Relaxed structures from a DFT study of these cases:
- a 2-atom Ni cluster on β-Si3N4(10-10) with 4.5 NH2 and 4.5 NH per nm²
- a single Ni adatom on β-Si3N4(10-10) with 4.5 NH2 and 4.5 NH per nm²
- a 3-atom Ni cluster on β-Si3N4(10-10) with 4.5 NH2 and 4.5 NH per nm²
- a 4-atom Ni cluster on β-Si3N4(10-10) with 4.5 NH2 and 4.5 NH per nm²
- a 5-atom Ni cluster on β-Si3N4(10-10) with 4.5 NH2 and 4.5 NH per nm²
- a 6-atom Ni cluster on β-Si3N4(10-10) with 4.5 NH2 and 4.5 NH per nm²

They can include metastable forms and reference structures, such as a clean host or a free molecule. Learned potentials proposed many of the starting structures, and made any amorphous part.

A slab (H30N54Ni3Si36, net moment 2 μB), relaxed in rev-vdW-DF2 with the first 48 atoms held:
123
Lattice="11.5584 0 0 -1.5723 11.451 0 0 0 27.6" pbc="T T F"
H 10.956 0.417 2
H 8.768 2.326 2
H 6.58 4.234 2
H 4.391 6.142 2
H 2.203 8.051 2
H 0.014 9.96 2
H 4.838 0.961 3.159
H 2.649 2.87 3.159
H 0.461 4.778 3.159
H 9.831 6.686 3.159
H 7.642 8.595 3.159
H 5.454 10.504 3.159
Si 10.872 0.317 3.477
Si 8.683 2.225 3.477
Si 6.495 4.134 3.477
Si 4.306 6.042 3.477
Si 2.118 7.951 3.477
Si -0.071 9.859 3.477
N 5.232 0.477 3.956
N 9.247 0.663 3.975
N 3.044 2.386 3.956
N 7.058 2.571 3.975
N 0.855 4.294 3.956
N 4.87 4.48 3.975
N 10.225 6.203 3.956
N 2.681 6.388 3.975
N 8.037 8.111 3.956
N 0.493 8.297 3.975
N 5.848 10.02 3.956
N 9.863 10.205 3.975
N 0.355 1.511 4.179
N 9.725 3.42 4.179
N 7.536 5.328 4.179
N 5.348 7.237 4.179
N 3.159 9.145 4.179
N 0.971 11.054 4.179
Si 1.998 1.186 4.629
Si -0.19 3.095 4.629
Si 9.18 5.004 4.629
Si 6.991 6.912 4.629
Si 4.803 8.82 4.629
Si 2.614 10.729 4.629
Si 6.138 1.516 4.997
Si 3.95 3.425 4.997
Si 1.761 5.333 4.997
Si -0.427 7.242 4.997
Si 8.943 9.15 4.997
Si 6.754 11.059 4.997
N 7.26 0.598 5.947
N 5.066 2.509 5.937
N 7.866 10.134 5.948
N 2.869 4.409 5.955
N 0.691 6.327 5.963
N 10.061 8.234 5.956
N 2.117 1.292 6.378
N -0.099 3.175 6.369
N 9.279 5.08 6.361
N 7.101 6.988 6.371
N 4.922 8.912 6.375
N 2.76 10.861 6.385
Si 3.258 0.388 7.347
Si 1.032 2.272 7.331
Si 10.388 4.166 7.336
Si 8.205 6.044 7.341
Si 6.044 7.985 7.333
Si 3.873 9.923 7.342
Si 7.425 0.772 7.677
Si 5.227 2.698 7.656
Si 2.997 4.571 7.683
Si 0.815 6.467 7.697
Si 10.182 8.351 7.685
Si 8.003 10.272 7.674
N 9.064 0.405 8.137
N 6.857 2.347 8.099
N 4.635 4.255 8.128
N 2.453 6.144 8.184
N 0.259 8.043 8.2
N 9.635 9.932 8.159
N 1.979 3.327 8.332
N -0.226 5.248 8.304
N 9.125 7.15 8.322
N 6.943 9.078 8.333
N 4.796 11.001 8.348
N 0.156 1.254 8.444
N 4.165 1.484 8.377
N 7.338 5.044 8.445
N 5.166 6.97 8.446
N 2.969 8.891 8.421
N 0.769 10.806 8.42
N 9.537 3.179 8.466
Si 10.051 1.611 8.892
Si 5.722 5.367 8.88
Si 3.531 7.306 8.907
Si 1.334 9.226 8.889
Si -0.881 11.118 8.866
H 3.472 1.982 8.953
H 5.255 10.49 9.108
H 1.563 3.529 9.241
H 9.402 6.749 9.218
H 7.308 8.62 9.169
Si 7.945 3.514 9.252
H -0.372 5.17 9.311
Ni 5.882 1.441 9.786
N 5.548 5.115 10.641
N 3.455 7.048 10.627
N 1.277 8.958 10.612
N -1.148 10.893 10.581
N 9.921 1.473 10.667
Ni 7.979 1.656 10.709
N 8.392 4.474 10.819
H 8.399 5.5 10.825
Ni 6.505 3.393 10.903
H 4.561 5.229 10.91
H 10.06 9.984 10.876
H 10.407 0.628 11.007
H 2.545 7.348 10.993
H 0.35 8.91 11.029
H 10.369 2.272 11.131
H 4.172 7.564 11.144
H 6.063 5.819 11.184
H 1.857 9.591 11.169
H -0.451 11.24 11.24
H 9.01 4.104 11.54

A slab (H30N54Ni3Si36, net moment 2 μB), relaxed in PBEsol with the first 48 atoms held:
123
Lattice="11.5584 0 0 -1.5723 11.451 0 0 0 27.6" pbc="T T F"
H 10.956 0.417 2
H 8.768 2.326 2
H 6.58 4.234 2
H 4.391 6.142 2
H 2.203 8.051 2
H 0.014 9.96 2
H 4.838 0.961 3.159
H 2.649 2.87 3.159
H 0.461 4.778 3.159
H 9.831 6.686 3.159
H 7.642 8.595 3.159
H 5.454 10.504 3.159
Si 10.872 0.317 3.477
Si 8.683 2.225 3.477
Si 6.495 4.134 3.477
Si 4.306 6.042 3.477
Si 2.118 7.951 3.477
Si -0.071 9.859 3.477
N 5.232 0.477 3.956
N 9.247 0.663 3.975
N 3.044 2.386 3.956
N 7.058 2.571 3.975
N 0.855 4.294 3.956
N 4.87 4.48 3.975
N 10.225 6.203 3.956
N 2.681 6.388 3.975
N 8.037 8.111 3.956
N 0.493 8.297 3.975
N 5.848 10.02 3.956
N 9.863 10.205 3.975
N 0.355 1.511 4.179
N 9.725 3.42 4.179
N 7.536 5.328 4.179
N 5.348 7.237 4.179
N 3.159 9.145 4.179
N 0.971 11.054 4.179
Si 1.998 1.186 4.629
Si -0.19 3.095 4.629
Si 9.18 5.004 4.629
Si 6.991 6.912 4.629
Si 4.803 8.82 4.629
Si 2.614 10.729 4.629
Si 6.138 1.516 4.997
Si 3.95 3.425 4.997
Si 1.761 5.333 4.997
Si -0.427 7.242 4.997
Si 8.943 9.15 4.997
Si 6.754 11.059 4.997
N 10.062 8.233 5.933
N 7.869 10.137 5.936
N 7.254 0.592 5.957
N 5.071 2.51 5.964
N 2.882 4.422 5.962
N 0.688 6.326 5.952
N 2.093 1.262 6.365
N -0.075 3.177 6.365
N 9.31 5.106 6.365
N 7.142 7.055 6.372
N 4.912 8.931 6.362
N 2.705 10.817 6.363
Si 3.221 0.359 7.331
Si 1.045 2.263 7.333
Si 10.421 4.172 7.321
Si 8.23 6.09 7.319
Si 6.031 8 7.317
Si 3.834 9.907 7.32
Si 10.208 8.381 7.649
Si 7.388 0.736 7.687
Si 5.204 2.655 7.703
Si 3.016 4.56 7.7
Si 0.821 6.466 7.68
Si 8.011 10.297 7.65
N 9.034 0.401 8.144
N 0.269 8.051 8.134
N 9.65 9.957 8.061
N 6.842 2.296 8.195
N 4.651 4.229 8.206
N 2.439 6.135 8.184
N 4.155 1.429 8.303
N 1.941 3.36 8.313
N 7.319 5.032 8.331
N -0.264 5.28 8.328
N 5.103 6.965 8.334
N 6.961 9.075 8.349
N 4.801 10.938 8.316
N 9.532 3.148 8.403
N 9.185 7.143 8.352
N 2.941 8.898 8.412
N 0.164 1.251 8.452
N 0.765 10.81 8.457
Si 10.065 1.579 8.898
Si 7.89 3.501 8.892
Si 5.729 5.448 8.889
H 9.809 6.519 8.896
Si 3.504 7.317 8.891
Si 1.309 9.212 8.899
Si -0.898 11.098 8.896
H 6.302 9.543 8.99
H 0.072 4.853 9.193
H 4.081 1.31 9.312
H 2.099 3.056 9.273
H 4.47 11.058 9.273
Ni 8.075 8.094 9.72
N -1.213 10.713 10.525
N 9.74 1.441 10.593
N 7.691 3.501 10.605
N 5.655 5.353 10.649
N 3.528 7.095 10.6
N 1.223 8.861 10.592
H 9.655 9.959 10.747
H 9.816 0.475 10.933
H 0.259 8.852 10.941
H 8.147 2.683 11.034
H 6.015 4.433 10.97
H 8.015 4.377 11.047
H 4.689 5.567 10.966
H 2.65 7.416 11.031
Ni 6.85 6.773 11.086
H 4.347 7.533 11.055
H 10.307 2.039 11.2
H 1.774 9.474 11.196
H -0.826 11.175 11.343
Ni 8.164 8.389 11.873

A slab (H30N54Ni3Si36, net moment 2 μB), relaxed in rev-vdW-DF2 with the first 48 atoms held:
123
Lattice="11.5584 0 0 -1.5723 11.451 0 0 0 27.6" pbc="T T F"
H 10.956 0.417 2
H 8.768 2.326 2
H 6.58 4.234 2
H 4.391 6.142 2
H 2.203 8.051 2
H 0.014 9.96 2
H 4.838 0.961 3.159
H 2.649 2.87 3.159
H 0.461 4.778 3.159
H 9.831 6.686 3.159
H 7.642 8.595 3.159
H 5.454 10.504 3.159
Si 10.872 0.317 3.477
Si 8.683 2.225 3.477
Si 6.495 4.134 3.477
Si 4.306 6.042 3.477
Si 2.118 7.951 3.477
Si -0.071 9.859 3.477
N 5.232 0.477 3.956
N 9.247 0.663 3.975
N 3.044 2.386 3.956
N 7.058 2.571 3.975
N 0.855 4.294 3.956
N 4.87 4.48 3.975
N 10.225 6.203 3.956
N 2.681 6.388 3.975
N 8.037 8.111 3.956
N 0.493 8.297 3.975
N 5.848 10.02 3.956
N 9.863 10.205 3.975
N 0.355 1.511 4.179
N 9.725 3.42 4.179
N 7.536 5.328 4.179
N 5.348 7.237 4.179
N 3.159 9.145 4.179
N 0.971 11.054 4.179
Si 1.998 1.186 4.629
Si -0.19 3.095 4.629
Si 9.18 5.004 4.629
Si 6.991 6.912 4.629
Si 4.803 8.82 4.629
Si 2.614 10.729 4.629
Si 6.138 1.516 4.997
Si 3.95 3.425 4.997
Si 1.761 5.333 4.997
Si -0.427 7.242 4.997
Si 8.943 9.15 4.997
Si 6.754 11.059 4.997
N 10.057 8.229 5.939
N 7.869 10.136 5.94
N 7.254 0.592 5.959
N 5.07 2.509 5.967
N 2.88 4.419 5.966
N 0.685 6.322 5.957
N 2.092 1.265 6.368
N -0.082 3.175 6.367
N 9.302 5.101 6.369
N 7.134 7.048 6.378
N 4.909 8.928 6.369
N 2.705 10.819 6.367
Si 3.221 0.362 7.337
Si 1.042 2.265 7.338
Si 10.418 4.171 7.331
Si 8.227 6.088 7.328
Si 6.031 8.002 7.327
Si 3.833 9.91 7.33
Si 7.39 0.74 7.692
Si 5.207 2.656 7.708
Si 3.018 4.564 7.706
Si 0.823 6.469 7.689
Si 10.21 8.386 7.657
Si 8.014 10.3 7.657
N 9.04 0.407 8.145
N 0.271 8.056 8.143
N 9.654 9.964 8.077
N 6.849 2.304 8.195
N 4.656 4.234 8.207
N 2.448 6.144 8.189
N 4.163 1.427 8.31
N 1.951 3.357 8.312
N -0.258 5.278 8.327
N 4.798 10.946 8.324
N 9.535 3.156 8.43
N 7.326 5.045 8.37
N 5.114 6.975 8.37
N 9.162 7.164 8.358
N 2.944 8.905 8.432
N 6.963 9.08 8.357
N 0.165 1.26 8.465
N 0.767 10.815 8.467
Si 10.067 1.581 8.916
Si 7.892 3.502 8.915
Si 5.725 5.444 8.91
Si 3.506 7.324 8.914
Si 1.309 9.219 8.917
Si -0.892 11.109 8.911
H 9.726 6.578 8.989
H 6.307 9.545 8.998
H 4.021 1.37 9.316
H 2.005 3.134 9.305
H -0.018 4.921 9.252
H 4.451 11.088 9.272
Ni 8.063 8.125 9.825
N -1.19 10.751 10.55
N 9.738 1.419 10.61
N 7.678 3.471 10.629
N 3.506 7.091 10.624
N 1.203 8.863 10.61
N 5.646 5.342 10.673
H 9.695 10.006 10.81
H 9.808 0.459 10.955
H 5.983 4.42 10.995
H 4.684 5.543 10.994
H 0.244 8.835 10.963
H 8.081 2.633 11.059
H 8.016 4.32 11.104
H 2.618 7.366 11.055
H 4.295 7.541 11.11
H 10.275 2.027 11.233
Ni 6.863 6.758 11.205
H 1.756 9.457 11.23
H -0.777 11.223 11.348
Ni 8.231 8.366 11.998

A slab (H30N54Ni4Si36, net moment 2 μB), relaxed in r2SCAN+rVV10 with the first 48 atoms held:
124
Lattice="11.5584 0 0 -1.5723 11.451 0 0 0 27.6" pbc="T T F"
H 10.956 0.417 2
H 8.768 2.326 2
H 6.58 4.234 2
H 4.391 6.142 2
H 2.203 8.051 2
H 0.014 9.96 2
H 4.838 0.961 3.159
H 2.649 2.87 3.159
H 0.461 4.778 3.159
H 9.831 6.686 3.159
H 7.642 8.595 3.159
H 5.454 10.504 3.159
Si 10.872 0.317 3.477
Si 8.683 2.225 3.477
Si 6.495 4.134 3.477
Si 4.306 6.042 3.477
Si 2.118 7.951 3.477
Si -0.071 9.859 3.477
N 5.232 0.477 3.956
N 9.247 0.663 3.975
N 3.044 2.386 3.956
N 7.058 2.571 3.975
N 0.855 4.294 3.956
N 4.87 4.48 3.975
N 10.225 6.203 3.956
N 2.681 6.388 3.975
N 8.037 8.111 3.956
N 0.493 8.297 3.975
N 5.848 10.02 3.956
N 9.863 10.205 3.975
N 0.355 1.511 4.179
N 9.725 3.42 4.179
N 7.536 5.328 4.179
N 5.348 7.237 4.179
N 3.159 9.145 4.179
N 0.971 11.054 4.179
Si 1.998 1.186 4.629
Si -0.19 3.095 4.629
Si 9.18 5.004 4.629
Si 6.991 6.912 4.629
Si 4.803 8.82 4.629
Si 2.614 10.729 4.629
Si 6.138 1.516 4.997
Si 3.95 3.425 4.997
Si 1.761 5.333 4.997
Si -0.427 7.242 4.997
Si 8.943 9.15 4.997
Si 6.754 11.059 4.997
N 7.257 0.599 5.944
N 5.058 2.506 5.941
N 10.057 8.225 5.944
N 7.87 10.132 5.942
N 2.879 4.43 5.955
N 0.698 6.332 5.957
N 4.908 8.9 6.349
N 2.72 10.825 6.348
N 2.119 1.283 6.359
N -0.078 3.185 6.365
N 9.295 5.096 6.367
N 7.106 6.998 6.357
Si 3.244 0.368 7.312
Si 1.06 2.278 7.314
Si 10.433 4.197 7.32
Si 8.232 6.094 7.32
Si 6.054 8.009 7.306
Si 3.861 9.921 7.289
Si 7.385 0.728 7.676
Si 5.186 2.632 7.66
Si 3.003 4.567 7.685
Si 0.835 6.476 7.688
Si 10.185 8.366 7.664
Si 7.992 10.269 7.667
N 9.049 0.417 8.112
N 6.835 2.329 8.099
N 4.64 4.21 8.142
N 0.262 8.05 8.145
N 9.636 9.943 8.128
N 2.475 6.151 8.218
N 4.148 1.434 8.31
N 1.966 3.349 8.307
N -0.194 5.253 8.29
N 9.151 7.159 8.283
N 2.939 8.894 8.335
N 6.953 9.073 8.29
N 4.766 10.983 8.263
N 0.168 1.243 8.392
N 9.537 3.177 8.425
N 7.342 5.071 8.428
N 5.161 6.956 8.36
N 0.768 10.796 8.388
Si 10.084 1.586 8.827
Si 7.882 3.473 8.829
Si 5.687 5.386 8.837
Si 3.557 7.371 8.845
Si 1.324 9.218 8.839
Si -0.871 11.107 8.834
H 4.46 1.03 9.19
H 2.3 2.911 9.156
H -0.022 4.943 9.234
H 8.938 7.175 9.27
H 6.644 9.179 9.262
H 4.774 10.805 9.279
N 5.464 5.162 10.537
N 1.286 8.938 10.544
N -1.102 10.903 10.538
N 9.935 1.459 10.586
N 7.734 3.117 10.563
N 3.689 7.514 10.605
H 10.555 0.713 10.916
Ni 7.998 1.12 10.925
H 6.794 3.33 10.882
H 4.875 4.432 10.902
Ni 4.688 9.192 10.948
H 9.939 10.1 10.864
H 10.243 2.312 11.047
H 4.184 6.716 11.001
H 2.776 7.629 11.045
H 0.373 8.872 10.966
H 1.876 9.561 11.095
H 8.355 3.669 11.151
H 6.045 5.59 11.242
H -0.374 11.159 11.189
Ni 6.468 10.359 11.628
Ni 4.515 11.386 11.553

A slab (H30N54Ni4Si36, net moment 4 μB), relaxed in r2SCAN+rVV10 with the first 48 atoms held:
124
Lattice="11.5584 0 0 -1.5723 11.451 0 0 0 27.6" pbc="T T F"
H 10.956 0.417 2
H 8.768 2.326 2
H 6.58 4.234 2
H 4.391 6.142 2
H 2.203 8.051 2
H 0.014 9.96 2
H 4.838 0.961 3.159
H 2.649 2.87 3.159
H 0.461 4.778 3.159
H 9.831 6.686 3.159
H 7.642 8.595 3.159
H 5.454 10.504 3.159
Si 10.872 0.317 3.477
Si 8.683 2.225 3.477
Si 6.495 4.134 3.477
Si 4.306 6.042 3.477
Si 2.118 7.951 3.477
Si -0.071 9.859 3.477
N 5.232 0.477 3.956
N 9.247 0.663 3.975
N 3.044 2.386 3.956
N 7.058 2.571 3.975
N 0.855 4.294 3.956
N 4.87 4.48 3.975
N 10.225 6.203 3.956
N 2.681 6.388 3.975
N 8.037 8.111 3.956
N 0.493 8.297 3.975
N 5.848 10.02 3.956
N 9.863 10.205 3.975
N 0.355 1.511 4.179
N 9.725 3.42 4.179
N 7.536 5.328 4.179
N 5.348 7.237 4.179
N 3.159 9.145 4.179
N 0.971 11.054 4.179
Si 1.998 1.186 4.629
Si -0.19 3.095 4.629
Si 9.18 5.004 4.629
Si 6.991 6.912 4.629
Si 4.803 8.82 4.629
Si 2.614 10.729 4.629
Si 6.138 1.516 4.997
Si 3.95 3.425 4.997
Si 1.761 5.333 4.997
Si -0.427 7.242 4.997
Si 8.943 9.15 4.997
Si 6.754 11.059 4.997
N 7.257 0.6 5.937
N 5.07 2.501 5.949
N 10.055 8.227 5.949
N 7.868 10.137 5.929
N 2.879 4.414 5.954
N 0.692 6.325 5.958
N 2.091 1.281 6.357
N -0.09 3.18 6.353
N 9.281 5.087 6.354
N 7.105 7.008 6.355
N 4.938 8.951 6.367
N 2.716 10.835 6.357
Si 3.211 0.363 7.309
Si 1.023 2.261 7.315
Si 10.402 4.163 7.307
Si 8.216 6.073 7.306
Si 6.03 7.986 7.301
Si 3.835 9.908 7.304
Si 8.008 10.274 7.639
Si 7.384 0.761 7.654
Si 5.201 2.631 7.677
Si 2.994 4.54 7.685
Si 0.809 6.455 7.693
Si 10.179 8.357 7.676
N 9.009 0.382 8.092
N 9.622 9.939 8.12
N 6.843 2.316 8.166
N 4.631 4.188 8.156
N 2.449 6.118 8.189
N 0.245 8.032 8.178
N 4.175 1.395 8.289
N 1.958 3.318 8.288
N -0.246 5.242 8.282
N 5.124 6.943 8.335
N 9.106 7.165 8.293
N 2.917 8.87 8.33
N 6.957 9.056 8.313
N 4.764 10.981 8.317
N 0.129 1.244 8.405
N 9.512 3.125 8.362
N 7.304 5.054 8.361
N 0.735 10.795 8.377
Si 5.672 5.384 8.833
Si 3.516 7.333 8.844
Si 10.037 1.554 8.852
Si 7.902 3.515 8.898
Si 1.307 9.224 8.864
Si -0.897 11.108 8.861
H 7.481 8.502 8.991
H 4.144 11.407 9.006
H 3.859 1.508 9.243
H 1.716 3.355 9.267
H -0.344 5.138 9.283
H 9.239 6.883 9.255
Ni 5.914 10.069 9.796
N 9.729 1.294 10.506
N 5.411 5.283 10.531
N -1.016 10.766 10.541
N 7.909 3.578 10.594
N 3.474 7.304 10.603
N 1.324 9.024 10.572
H 9.184 0.486 10.809
H 2.537 7.557 10.936
H 9.606 10.59 10.888
H 5.323 4.376 10.965
H 3.774 6.394 10.95
H 0.433 9.262 10.993
H 2.065 9.552 11.036
H 8.196 2.773 11.126
H 7.336 4.23 11.095
H 5.863 5.959 11.141
Ni 4.746 8.687 11.178
H -0.522 11.364 11.19
H 10.276 1.694 11.251
Ni 6.808 9.361 11.784
Ni 5.076 10.826 11.788

A slab (H30N54Ni4Si36, net moment 4 μB), relaxed in r2SCAN+rVV10 with the first 48 atoms held:
124
Lattice="11.5584 0 0 -1.5723 11.451 0 0 0 27.6" pbc="T T F"
H 10.956 0.417 2
H 8.768 2.326 2
H 6.58 4.234 2
H 4.391 6.142 2
H 2.203 8.051 2
H 0.014 9.96 2
H 4.838 0.961 3.159
H 2.649 2.87 3.159
H 0.461 4.778 3.159
H 9.831 6.686 3.159
H 7.642 8.595 3.159
H 5.454 10.504 3.159
Si 10.872 0.317 3.477
Si 8.683 2.225 3.477
Si 6.495 4.134 3.477
Si 4.306 6.042 3.477
Si 2.118 7.951 3.477
Si -0.071 9.859 3.477
N 5.232 0.477 3.956
N 9.247 0.663 3.975
N 3.044 2.386 3.956
N 7.058 2.571 3.975
N 0.855 4.294 3.956
N 4.87 4.48 3.975
N 10.225 6.203 3.956
N 2.681 6.388 3.975
N 8.037 8.111 3.956
N 0.493 8.297 3.975
N 5.848 10.02 3.956
N 9.863 10.205 3.975
N 0.355 1.511 4.179
N 9.725 3.42 4.179
N 7.536 5.328 4.179
N 5.348 7.237 4.179
N 3.159 9.145 4.179
N 0.971 11.054 4.179
Si 1.998 1.186 4.629
Si -0.19 3.095 4.629
Si 9.18 5.004 4.629
Si 6.991 6.912 4.629
Si 4.803 8.82 4.629
Si 2.614 10.729 4.629
Si 6.138 1.516 4.997
Si 3.95 3.425 4.997
Si 1.761 5.333 4.997
Si -0.427 7.242 4.997
Si 8.943 9.15 4.997
Si 6.754 11.059 4.997
N 7.253 0.597 5.945
N 5.067 2.505 5.945
N 2.875 4.416 5.946
N 7.87 10.135 5.945
N 0.691 6.332 5.953
N 10.063 8.235 5.953
N 2.717 10.815 6.349
N 2.106 1.28 6.353
N -0.07 3.192 6.358
N 9.297 5.099 6.361
N 7.111 7.017 6.358
N 4.913 8.91 6.352
Si 3.241 0.373 7.298
Si 1.054 2.278 7.312
Si 10.432 4.192 7.311
Si 8.239 6.108 7.31
Si 6.045 8.009 7.312
Si 3.859 9.915 7.298
Si 7.376 0.723 7.671
Si 5.188 2.633 7.67
Si 3.007 4.547 7.671
Si 0.827 6.468 7.683
Si 10.198 8.382 7.681
Si 7.997 10.277 7.67
N 9.019 0.408 8.127
N 6.84 2.317 8.145
N 4.65 4.215 8.131
N 9.638 9.961 8.146
N 2.468 6.125 8.155
N 0.281 8.052 8.178
N 4.145 1.435 8.278
N 1.962 3.345 8.304
N -0.214 5.255 8.298
N 9.164 7.165 8.281
N 6.958 9.074 8.284
N 4.762 10.977 8.275
N 0.153 1.26 8.395
N 9.532 3.154 8.386
N 7.329 5.08 8.388
N 5.151 6.981 8.394
N 2.96 8.88 8.359
N 0.76 10.801 8.361
Si 10.073 1.564 8.842
Si 7.9 3.51 8.802
Si 5.676 5.402 8.842
Si 1.348 9.255 8.826
Si -0.863 11.131 8.85
Si 3.507 7.32 8.85
H 2.247 2.948 9.191
H 0.046 4.877 9.198
H 4.223 1.204 9.273
H 9.204 6.958 9.267
H 6.715 9.117 9.264
H 4.593 10.957 9.284
N 9.914 1.291 10.532
N 5.438 5.199 10.533
N 7.767 3.35 10.579
N 3.279 7.253 10.565
N 1.348 9.244 10.599
N -0.892 10.882 10.563
H 9.051 0.926 10.924
Ni 6.495 1.883 10.924
H 5.178 4.298 10.921
H 1.689 8.335 10.933
H 0.402 9.45 10.938
H 8.657 3.114 11.007
H 7.394 4.192 11.007
H 3.549 6.359 10.958
H 9.745 11.024 10.96
H 1.339 0.023 11.065
H 3.784 7.984 11.063
H 10.506 1.721 11.225
H 5.796 5.835 11.228
Ni 2.541 10.612 11.293
Ni 4.489 1.326 11.697
Ni 4.637 11.276 11.704

A slab (H30N54Ni4Si36, net moment 4 μB), relaxed in r2SCAN+rVV10 with the first 48 atoms held:
124
Lattice="11.5584 0 0 -1.5723 11.451 0 0 0 27.6" pbc="T T F"
H 10.956 0.417 2
H 8.768 2.326 2
H 6.58 4.234 2
H 4.391 6.142 2
H 2.203 8.051 2
H 0.014 9.96 2
H 4.838 0.961 3.159
H 2.649 2.87 3.159
H 0.461 4.778 3.159
H 9.831 6.686 3.159
H 7.642 8.595 3.159
H 5.454 10.504 3.159
Si 10.872 0.317 3.477
Si 8.683 2.225 3.477
Si 6.495 4.134 3.477
Si 4.306 6.042 3.477
Si 2.118 7.951 3.477
Si -0.071 9.859 3.477
N 5.232 0.477 3.956
N 9.247 0.663 3.975
N 3.044 2.386 3.956
N 7.058 2.571 3.975
N 0.855 4.294 3.956
N 4.87 4.48 3.975
N 10.225 6.203 3.956
N 2.681 6.388 3.975
N 8.037 8.111 3.956
N 0.493 8.297 3.975
N 5.848 10.02 3.956
N 9.863 10.205 3.975
N 0.355 1.511 4.179
N 9.725 3.42 4.179
N 7.536 5.328 4.179
N 5.348 7.237 4.179
N 3.159 9.145 4.179
N 0.971 11.054 4.179
Si 1.998 1.186 4.629
Si -0.19 3.095 4.629
Si 9.18 5.004 4.629
Si 6.991 6.912 4.629
Si 4.803 8.82 4.629
Si 2.614 10.729 4.629
Si 6.138 1.516 4.997
Si 3.95 3.425 4.997
Si 1.761 5.333 4.997
Si -0.427 7.242 4.997
Si 8.943 9.15 4.997
Si 6.754 11.059 4.997
N 7.253 0.592 5.946
N 5.064 2.504 5.944
N 2.878 4.415 5.946
N 0.688 6.325 5.947
N 10.061 8.24 5.953
N 7.875 10.144 5.953
N 2.101 1.27 6.349
N -0.082 3.188 6.353
N 9.3 5.1 6.359
N 7.11 7.007 6.361
N 4.922 8.925 6.357
N 2.724 10.818 6.351
Si 3.243 0.371 7.299
Si 1.052 2.28 7.299
Si 10.421 4.184 7.312
Si 8.242 6.099 7.312
Si 6.05 8.014 7.308
Si 3.858 9.919 7.31
Si 7.382 0.735 7.67
Si 5.187 2.63 7.67
Si 3 4.54 7.672
Si 0.817 6.451 7.672
Si 10.194 8.375 7.682
Si 8.007 10.289 7.682
N 9.022 0.417 8.149
N 6.83 2.316 8.126
N 4.651 4.224 8.142
N 2.459 6.122 8.146
N 0.276 8.029 8.15
N 9.651 9.958 8.178
N 4.144 1.434 8.274
N 1.955 3.344 8.28
N -0.228 5.25 8.307
N 9.156 7.161 8.298
N 6.974 9.07 8.28
N 4.77 10.983 8.284
N 0.144 1.255 8.36
N 9.521 3.166 8.393
N 7.344 5.062 8.39
N 5.138 6.982 8.376
N 2.961 8.891 8.392
N 0.773 10.784 8.362
Si 7.883 3.471 8.845
Si 5.711 5.414 8.805
Si 3.493 7.314 8.841
Si 1.316 9.222 8.842
Si -0.841 11.161 8.827
Si 10.08 1.587 8.852
H 0.083 4.831 9.175
H 9.425 6.776 9.193
H 3.993 1.4 9.286
H 2.049 3.098 9.27
H 7.019 8.859 9.266
H 4.54 11.014 9.267
N 7.731 3.185 10.533
N 3.35 7.118 10.547
N 10.056 1.348 10.566
N 5.557 5.256 10.575
N 1.066 9.129 10.554
N -0.846 11.153 10.599
H 6.844 2.867 10.917
Ni 4.38 3.714 10.923
H 2.851 6.335 10.95
H -0.52 10.241 10.934
H 9.769 11.375 10.936
H 9.137 1.513 10.96
H 5.047 6.059 10.951
H 1.195 8.21 10.953
H 10.723 1.939 11.059
H 6.446 5.151 11.05
H 1.594 9.807 11.098
H 8.29 3.667 11.22
H 3.465 7.883 11.192
Ni 1.947 1.044 11.293
Ni 4.059 1.661 11.697
Ni 2.368 3.196 11.707
